Simulation summary

| Formula | Symmetry | Method | Polycrystalline shear modulus in the Voigt-Reuss-Hill approximation [GPa] | Young's modulus (Voigt–Reuss–Hill average) [GPa] | Second-order elastic constant C$_{11}$ [GPa] | Second-order elastic constant C$_{12}$ [GPa] | Second-order elastic constant C$_{13}$ [GPa] |
|---|---|---|---|---|---|---|---|
| CsK2F3 | P-3m1 | DFT (PBEsol) | 15.43 | 39.54 | 49.13 | 18.57 | 22.29 |